Calculated properties

gas-phase dissociative ionization e⁻ + TiCp(OH)3 → Ti(OH)3 + Cp⁺ + 2 e⁻ by B2GP-PLYP-D3(BJ)//ωB97X-D3(BJ) (remark: not checked against measurements) => thermochemical reaction threshold ΔE(0 K) 11.30 eV
the gas-phase ion-pair formation e⁻ + FeI(CO)2 → Fe(CO)2⁺ + I⁻ + e⁻ by r²SCAN-D4//ωB97X-D3(BJ) (remark: not checked against measurements) => thermochemical reaction threshold ΔE(0 K) 6.82 eV
neutral H loss channel in DEA to gaseous HCOCl leaving ClCO⁻ as a loosely bound complex by PBE0-D3(BJ)//ωB97X-D3(BJ) (remark: not checked against measurements) => thermochemical reaction threshold ΔE(0 K) 0.74 eV
gas-phase DEA reaction CoCl3 + e⁻ → CoCl2 + Cl⁻ by B2GP-PLYP-D3(BJ)//ωB97X-D3(BJ) (remark: not checked against measurements) => thermochemical reaction threshold ΔE(0 K) -1.86 eV